Simulation summary

formula & symmetry & system & method & result \\
\hline
Cu$_2$BeSiTe$_4$ & I$\bar{4}$2m & - & DFT (r2SCAN) & enthalpy of formation -0.18 eV/atom \\
MnSn(PO$_4$)$_2$ & P2$_1$/m & (010) surface plane & r2SCAN+U & surface formation energy 0.57 J/m2 \\
NaScHfO$_4$ & Pmc2$_1$ & - & DFT (r2SCAN) & percentage of the positive CTE contribution offset by negative-Grüneisen modes at 300 K (r2SCAN) 0.00 %; α$_V$/3 at 300 K (r2SCAN, full QHA) 10.2 10⁻⁶/K \\
Fe$_2$Co$_4$GaSi & P4/mmm & - & DFT (r2SCAN) & calculated density 8.30 g/cm3; energy relative to competing phases -7 meV per atom; energy of cohesion 4.81 eV/atom; N(E$_F$) 0.17 per eV per atom \\
Mg2VRh5B2 & P4/mbm & - & DFT (r2SCAN) & compression modulus 207 GPa \\
Hg$_3$WO$_6$ & P$\bar{1}$ & - & hybrid DFT (HSE06) & calculated energy gap 2.32 eV \\
bcc Nb & - & - & DFT (r2SCAN) & median-to-maximum ratio of the plasma frequencies along the three principal axes 1; flat-surface solar absorptance 31 %; daylight transmittance at a film thickness of 200 nm 0.00 %; −ε′/ε″ (555 nm) 0.00; power reflection coefficient at 555 nm 54 %; polarised reflectance contrast ΔR at 555 nm 0 points \\
SmAgO$_2$ & R$\bar{3}$m & - & DFT (r2SCAN) & average volume per atom 17.8 Å3/atom \\